First-principles data

tetragonal TiZnCu₂Se₄ [I4̄] / HSE06 hybrid DFT / calculated least direct gap 1.96 eV